compound, space group, case, method, mean distance from C to 2 O neighbours (for the defect's C) [Å], mean distance from Si to 2 O neighbours (for the defect's Si) [Å]
monoclinic hafnium oxide, P2_1/c, "silicon substitutional on hafnium complexed with a carbon substitutional on oxygen, defect charge +4, O site with CN = 3, C1 point symmetry", PBEsol at r²SCAN's lattice, 1.283, 1.740